Calculated properties

At the r2SCAN meta-GGA level, hexagonal Y₃NiIn₅ (space group #189) shows an ε_2 at 3 eV excluding the intraband (Drude) term of 20 and an ε_2 at 5 eV excluding the intraband (Drude) term of 7.6.